First-principles data

Formula  Space group  System  Theory  Remark  Result
Sn-for-Si substitution in a freestanding monolayer of MoSi2N4  -  -  dielectric-dependent range-separated hybrid r²SCAN  an unsure charge correction; such values missed their lab check  (-/2-) defect level above the top of the valence band 2.02 eV; (-/2-) defect level below the bottom of the conduction band 0.83 eV; (-1/-2) transition level referenced to vacuum -4.01 eV
Si(100)-(2×1):H with one H per dimer atom  -  reaction Hf(MeCp)2Me(OMe) → Hf(MeCp)2(OMe)* + Me* (opening one of the surface's Si-Si bonds; Hf(MeCp)2Me(OMe) = methoxo(methyl)bis(methylcyclopentadienyl)hafnium), cell footprint 1.18 nm², gas pressure set to 10 Pa  transition-state theory on ωB97M-V//r²SCAN+rVV10  r2SCAN+rVV10 missed its lab check on sticking probabilities; from a constrained structure, not a true saddle; with estimated vibrations  log10(k/s⁻¹) from the adsorbed state at 250 °C -1.7
gaseous NbBr4  -  name: niobium tetrabromide  r²SCAN-D4//ωB97X-D3(BJ)  not checked against measurements  IP_vert 7.37 eV; adiabatic ionisation energy 7.29 eV; vertical EA 2.23 eV; adiabatic electron affinity (AEA) 2.61 eV; anion vertical electron detachment energy (VEDE) 2.80 eV
bare TiN(100)  -  bis(ethylcyclopentadienyl)ruthenium adsorbed on a full inhibitor layer of 3-hexyne (bound by hexyne → C6H9* + ½ H2; 2.8 per nm²), 1.78 nm² cell, gas at 10 Pa  transition-state theory on r²SCAN+rVV10  not checked against measurements; its electronic state is in doubt; with estimated vibrations  log10 of the equilibrium site occupancy (fraction of sites) by the intact molecule at 250 °C, neglecting reactions -7.9
O interstitial in an amorphous In-Zn mixed oxide (In:Zn = 1:1 by moles of metal)  -  at a site where it rests at charge 0 as a peroxide ion, with O bonded to In at 2.19 Å, In at 2.23 Å, In at 2.30 Å, and O bonded to Zn at 1.99 Å, In at 2.27 Å  DD-PBE0  a learned potential made the glass; not checked against measurements, and a related check on crystals missed; one site in one model; includes a lasting rearrangement of the glass  (0/2-) defect level below the bottom of the conduction band 1.03 eV; (0/2-) defect level above the top of the valence band 1.50 eV
gaseous HfI(NMe2)3⁺  -  doublet, cation of: tris(dimethylamido)iodohafnium  ωB97X-D3(BJ)  -  maximum N-Hf-N angle 114 degrees
B-doped wurtzite Al0.67Sc0.33N with B on 8.33% of cation sites  -  (0001) film, ε_xx = ε_yy = -2%, single SQS cell (Al28Sc16B4N48), single ferroelectric domain  DFT (LDA)  not checked against measurements  elastic constant C11 306 GPa; elastic constant C12 167 GPa; elastic constant C13 130 GPa; elastic constant C33 207 GPa; elastic constant C44 81 GPa
wurtzite aluminum nitride  -  substitutional Si on the N site, total magnetic moment 2 μB for q = +1 and 1 μB for q = 0  DFT (r2SCAN)  -  ΔQ in the one-dimensional configuration coordinate diagram (+1/0) 1.74 amu^½ Å; largest atomic displacement between the +1 and 0 charge states 0.23 Å
H_i at the fcc Cu asymmetric Σ75 (3 -4 0)/(2 -11 10) GB (52.2° misorientation)  -  rank 3 among 151 sites, lowest MLIP energy first, solute density 1.04 nm⁻²  DFT-PBEsol  not checked against measurements; may depend on the cell's size  segregation energy relative to the most stable bulk Cu site (negative = bound) -0.20 eV
clean (110) surface of tungsten  -  reaction C2H5S* → C2H5* + S* at a full inhibitor layer of diethyl sulfide (bound by Et2S → C2H5S* + C2H5*; 2.7 per nm²), 1.48 nm² surface unit cell  transition-state theory on optB88-vdW//r²SCAN+rVV10  r2SCAN+rVV10 missed its lab check on layers' densities and losses; the products may lie far above their lowest places  log10(k_rev/s⁻¹) at 250 °C 3.1
a-Al2O3 slab with 7.2 surface OH per nm²  -  reaction O-H* + GaMe3 → O-GaMe2* + CH4 (GaMe3 = trimethylgallium), 1.11 nm² surface unit cell  optB88-vdW//r²SCAN+rVV10  r2SCAN+rVV10 missed its lab check on barriers; one patch of a glass that a learned potential made; the slab has a lower form  transition-state energy relative to the separated reactants -0.85 eV
Si in place of one Rh atom 3.7 Å below the Rh(100) surface  -  -  RPBE on rescaled rev-vdW-DF2 geometries  the same calculation in rev-vdW-DF2 missed its lab check on pure metals  substitutional formation energy E_form (Si supplied by solid silicon, Rh removed to solid rhodium) -1.12 eV
fluorinated (111) surface of cubic bixbyite In2O3, 3.4 F atoms/nm²  -  reaction In(CH3)3* → In vacancy + In(CH3)3(g) at a top In atom (originally bonded to 3 O and 3 F), surface unit cell of 1.78 nm²  ωB97M-V//r²SCAN+rVV10  not checked against measurements; a state may be metastable  E_des of the etch product 1.42 eV
4H-silicon carbide  P63mc  Ge–H complex (Ge_Si–H_i), 4H polytype, charge 0, spin 1/2, on the quasi-cubic site of Si, about Cs symmetry, nucleus: Si with 4 C at 1.88 to 1.89 Å, 3.95 Å from the atom with the most spin  r²SCAN on HSE06 geometries  this charge is never the stable one; the isotropic part lacks core polarization  ²⁹Si a_iso -28.3 MHz; b(²⁹Si) (A∥ = a + 2b) -3.85 MHz
(101) surface of α-cristobalite SiO2 with 4.9 Q³ silanols per nm²  -  reaction O-SiH(NMe2)2* + OH → O-Si(NMe2)2* + H2O (hydrogen abstraction by a radical; following O-H* + SiH(NMe2)3 → O-SiH(NMe2)2* + HNMe2; the grafted Si is bonded to one O of the surface), 1.63 nm² surface cell  HSE06-D3(BJ)//r²SCAN+rVV10  -  calculated energy gap of the unreacted thin slab including surface states 5.27 eV; energy of the slab's highest occupied state with respect to vacuum prior to reaction -6.13 eV; slab ε_LUMO referenced to the vacuum level (before reaction) -0.86 eV; calculated thin-slab band gap including surface states after the reaction and removal of any gaseous product 2.80 eV; vacuum-aligned highest occupied eigenvalue of the slab in the final state without any gas-phase product -4.89 eV; slab ε_LUMO referenced to the vacuum level (after the step, any evolved gas removed) -2.09 eV
amorphous oxide with a metal composition of In:Ga:Zn = 2:1:1  -  O atom (of a hydroxyl; neighbours In at 2.17 Å (which has 5 O), In at 2.29 Å (6 O), In at 2.37 Å (6 O); H at 0.986 Å; 0.99 Å from the defect) at interstitial H (charge +1; as a hydroxyl; nearest metals In at 2.5 Å, Ga at 2.7 Å, In at 2.7 Å, In at 2.8 Å and In at 3.1 Å)  r²SCAN with a full core hole  such values missed their lab check; a learned potential made the glass  O K-edge XAS onset shift vs. the same atom in the defect-free structure 1.93 eV; ΔE_centroid (O K-edge XAS, relative to the same atom without the defect) 0.92 eV
rutile stannic oxide  P42/mnm  interstitial Fe, charge state +3, 5 unpaired electrons, free-carrier scattering neglected, directionally averaged  PBEsol (partly with r²SCAN force constants) + T-matrix and Boltzmann transport  the same calculation in r2SCAN missed its lab check on dopants that give free carriers; the defect's scattering is probably a little low; leaves out scattering by the defect's spin or reorientation; rough, as an atom is too loosely held to be harmonic  defect concentration n_d that lowers κ_L by 10% at 300 K 1.1e+19 per cm³; defect concentration n_d that lowers κ_L by 50% at 300 K 1.5e+20 per cm³
amorphous InGaZnO4 of low density (5.24 g/cm³)  -  O atom (neighbours Zn at 1.93 Å (which has 4 O), Ga at 1.94 Å (3 O), In at 2.23 Å (5 O), In at 2.27 Å (6 O); 3.09 Å from the defect) at an O vacancy holding one H (charge 0; as H on metal; the missing O was bonded to 2 Ga and 1 Zn; nearest metals Ga at 1.8 Å, Ga at 2.0 Å, Zn at 2.3 Å, In at 3.4 Å and In at 3.9 Å)  DFT (r2SCAN)  not checked against measurements; a learned potential made the glass; it may ionize in a larger cell; this form is never the stable one in HSE06  ¹⁷O a_iso -44.7 MHz; principal value of A(¹⁷O) with the smallest magnitude -38.3 MHz; intermediate-magnitude principal value of the ¹⁷O hyperfine tensor -38.4 MHz; ¹⁷O hyperfine coupling A_zz (largest-magnitude principal value) -57.5 MHz
the aqueous cleavage of the V-O bond of VO(OH)2-OVO(OH)2 (a cluster model of V2O5) by water  -  3 further explicit waters, in pure water, hydrolysis  PBE0-D3(BJ)/SMD//B3LYP-D4  this method missed its lab check; the change with temperature is unreliable; the metal has fewer neighbors than in many solids, so may react far more easily than its film; the metal may hold too few waters; ωB97M-V's barriers on metals are below measured ones; forms with a further bridge, which can be much lower, were left out  log10 of the pseudo-first-order Eyring rate constant per bond in s⁻¹ at 80 °C in pure water 1.7; log10 of the pseudo-first-order Eyring rate constant per bond in s⁻¹ at 160 °C in pure water 1.8
gaseous Sc(N(CH3)2)2Cl  -  -  ωB97X-D3(BJ)  -  dipole moment μ 3.28 D
(001) slab of Hf0.5Zr0.5O2 in the polar orthorhombic Pca2_1 phase between the NiO2 faces of shorted LaNiO3(001) electrodes  -  8 cation planes thick, ordered alloy, cubic perovskite LaNiO3 strained to fit the film, abrupt single-domain model, polarization counted from cubic fluorite, at the interface that the polarization points toward  r²SCAN+rVV10  not checked against measurements; the electrode is strained by up to 6.2%; an electrode reconstructed  surface density of contacts between the film's Zr and the electrode's Ni 11.4 per nm²; min. contact length (film Zr to electrode Ni) 2.90 Å; mean contact distance d(Zr_film–Ni_electrode) 3.09 Å; surface density of contacts between the film's Hf and the electrode's La 3.8 per nm²; min. contact length (film Hf to electrode La) 4.09 Å; mean contact distance d(Hf_film–La_electrode) 4.09 Å
Rh on Ta's site in amorphous Ta50N32O18  -  mean over sites  DFT (r2SCAN)  a learned potential made the glass  net atomic charge of Rh from Bader analysis -0.31 e; V_B(Rh) 16.5 Å^3; Rh magnetic moment 0.0 μ_B; distance from Rh to its nearest neighbor 2.06 Å
reaction MoF2Cl(g) → MoF2(g) + Cl(g)  -  -  r²SCAN-D4//ωB97X-D3(BJ)  not checked against measurements  bond strength (BDE, 0 K) 4.21 eV
surface reaction cyclo[CH(O)CHCHCHCH](a) → CHCHCHCHCHO(a) on the Mo(110) facet  -  -  r²SCAN+rVV10//rev-vdW-DF2  the same calculation in rev-vdW-DF2 missed its lab check  activation energy (E_a) relative to the adsorbed reactant state 0.61 eV
near-interface oxygen vacancy in a-Al2O3/a-InGaZn4O7  -  1.4 Å into the amorphous InGaZn4O7 from interface 2, total charge 0, reaction: the O vacancy + H2 → 2 H on its cations  r²SCAN+rVV10  one path at one site in one model; not checked against measurements  apparent activation energy relative to the separated neutral site and gas-phase H2 1.31 eV; final-state energy on the reaction path, measured from the unreacted neutral site and isolated H2 0.11 eV
a free-standing (101) film of 5 cation layers cut from tetragonal (P42/nmc) HfO2  -  indexed on a 3.6 × 3.6 × 5.2 Å cell, in-plane lattice relaxed, with areas as cut, bare  r²SCAN+rVV10  not checked against measurements  parent bulk phase energy with the monoclinic (P21/c) bulk set to zero 127.8 meV per cation
molybdenum disilicide  -  [3-31] step on the (110) surface, C11b structure, unreconstructed, one layer high, from the vicinal (4 3 -3) surface with terraces 7.9 Å wide, mean over the Si atoms with 8 neighbours within 3.13 Å  DFT-PBEsol  -  displacement u_⊥ from the bulk lattice site (normal to the vicinal plane, positive outwards) -0.04 Å; mean bond-length relaxation (d − d_bulk)/d_bulk -0.7 %
dissociative attachment process e + SiHFBrI → H⁻ + SiFBrI in the gas phase  -  -  r²SCAN-D4//ωB97X-D3(BJ)  not checked against measurements  thermochemical reaction threshold ΔE(0 K) 2.91 eV
gas-phase reaction TiCl2(OiPr)2 → TiCl2(OiPr) + OiPr  -  -  a collision-limit estimate on ωB97M-V//PBE0-D3(BJ)  not checked against measurements; unsure, as CCSD(T) disagrees  log10 of the upper limit to the high-pressure-limit rate constant (s⁻¹) at 200 °C -21.7; log10 of the upper limit to the high-pressure-limit rate constant (s⁻¹) at 300 °C -14.3; log10 of the upper limit to the high-pressure-limit rate constant (s⁻¹) at 400 °C -9.1
θ-copper dialuminide  -  substitutional Ta on the Cu site  RPBE  not checked against measurements  relaxation volume 14.4 Å^3; slope of the defect formation energy versus biaxial strain in the (001) plane (tensile positive) -103 meV/%; strain coefficient of the formation energy for uniaxial stress along [100], tension positive -33 meV/%
amorphous oxide with a metal composition of In:Ga:Zn = 1:1:2  -  Zn atom (bonded to 4 O; 2.30 Å from the defect) at interstitial H (charge -1; as a hydroxyl; nearest metals Zn at 2.3 Å, Zn at 2.3 Å, Ga at 2.5 Å, Ga at 2.8 Å and In at 3.0 Å)  DFT (r2SCAN)  not checked against measurements; a learned potential made the glass; metals trap two of the electrons, and in HSE06 such forms are almost never as stable as charge +1; without the cell's charged background, about 0.2 eV higher per unit of positive charge; with the core hole its sign may differ  initial-state Zn 1s core-level shift (CLS) from the mean Zn binding energy in the defect-free film -0.32 eV; initial-state Zn 1s core-level shift (CLS) from the same atom's binding energy in the pristine structure -0.01 eV
gas-phase dissociative ionization e⁻ + Si(SiMe3)Cl2 → SiCl2 + SiMe3⁺ + 2 e⁻  -  -  B2GP-PLYP-D3(BJ)//ωB97X-D3(BJ)  not checked against measurements  thermochemical reaction threshold ΔE(0 K) 8.02 eV